First-principles data

| crystal | method | remark | shortest Pb–Se interatomic distance at charge +1 [Å] | Bader charge of the Pb atom in charge state +1 [e] | shortest Pb–Se interatomic distance at charge 0 [Å] | Bader charge of the Pb atom in charge state 0 [e] | overall spin moment when the charge is -1 [μ_B] | shortest Pb–Se interatomic distance at charge -1 [Å] |
|---|---|---|---|---|---|---|---|---|
| Pb_W in free-standing monolayer 2H-WSe₂ | HSE | such sites, shapes and spins missed their lab check | 2.74 | 1.00 | 2.74 | 0.96 | 1 | 2.71 |